{"formula": "bare monoclinic-phase HfO2 (-111) substrate", "case": "surface Hf atom (bonded to 5 O, and to O of the adsorbate; 1.1 Å below the adsorbate-free surface's top heavy atom) beside intact adsorbed EtCOOH, surface coverage 0.76 nm⁻²", "xc": "r2SCAN ΔSCF on r2SCAN+rVV10 geometries", "remark": "its lab check passed, but had no case like this; at best metastable, as a reacted form is lower; a bond of the surface opens; less sure for a transition metal in a compound", "ΔEB(Hf 4f7/2) relative to the substrate line [eV]": -0.10, "Hf 4f7/2 CLS in the initial-state approximation, relative to the substrate peak [eV]": -0.26, "core-hole screening contribution to the Hf 4f7/2 BE shift relative to the substrate signal [eV]": 0.16}
{"formula": "2×1-reconstructed Ge(001), otherwise H-terminated", "case": "reaction SiHCl3(g) → SiHCl2* + Cl* (dissociative adsorption; SiHCl2 goes to the Ge atom and Cl to the Ga atom) at the two atoms of one dimer (bare Ge and bare Ga), slab model with a 2.56 nm² lateral cell", "xc": "r2SCAN+rVV10", "TS distance between the Si and Ge atoms that become bonded [angstrom]": 2.68, "TS distance between the Cl and Ga atoms that become bonded [angstrom]": 2.45, "R(Si-Cl) in the transition-state geometry, bond broken [angstrom]": 2.26, "lower-bound estimate of the transition structure's imaginary frequency [cm⁻¹]": 72}
{"formula": "gas-phase formation of MoHI3 and SiI(CH3)3 from MoI4 and SiH(CH3)3 via ligand exchange", "xc": "ωB97M-V//ωB97X-D3(BJ)", "quantum tunnelling correction factor at 100 °C from the Eckart model for the highest transition state": 1, "quantum tunnelling correction factor at 200 °C from the Eckart model for the highest transition state": 1, "quantum tunnelling correction factor at 300 °C from the Eckart model for the highest transition state": 1, "quantum tunnelling correction factor at 400 °C from the Eckart model for the highest transition state": 1}
{"formula": "F adsorbed on clean ZrN(100), coverage 2.4 nm⁻²", "case": "reaction HF(g) → F(surface) + 1/2 H2(g), periodic surface cell, 0.84 nm² in area", "xc": "RPBE//r2SCAN+rVV10", "remark": "not checked against measurements", "cumulative average reaction energy up to this coverage, starting from zero [eV]": -2.01}
{"formula": "*COOH → *COH + *O over Ir(100)", "xc": "optB88-vdW//rev-vdW-DF2", "remark": "not checked against measurements", "ΔE_rxn (species adsorbed separately) [eV]": 0.28}
{"formula": "amorphous indium zinc oxide with an atomic In:Zn ratio of 1:2", "case": "Zn atom (bonded to 5 O at 2.03 to 2.25 Å), quenched sample no. 4, free of defects", "xc": "r2SCAN with semicore states", "remark": "such values missed their lab check; a learned potential made the glass", "C_Q(⁶⁷Zn) [MHz]": -11.9}
{"formula": "wurtzite GaN", "sg": "P63mc", "case": "S on N's site next to interstitial N, in its lowest form at each charge", "xc": "HSE06", "remark": "not checked against measurements", "lowest eigenvalue of the elastic dipole tensor in charge state 0 (positive for lattice expansion) [eV]": 19.4, "intermediate eigenvalue of the elastic dipole tensor in charge state 0 (positive for lattice expansion) [eV]": 24.2, "largest eigenvalue of the defect force-dipole tensor at charge 0 (positive when the defect expands the lattice) [eV]": 32.8}
{"formula": "bare β-Ga2O3(010)", "case": "reaction Ga(SCH3)* + CH3SH(g) → Ga(SCH3)2* + H* (on O) at a top Ga atom (originally bonded to 3 O), 1.37 nm² cell", "xc": "ωB97M-V//r2SCAN+rVV10", "remark": "not checked against measurements; a state may be metastable; the surface is metastable, as it has a lower form", "ΔE_rxn for the ligand-uptake step [eV]": -2.74}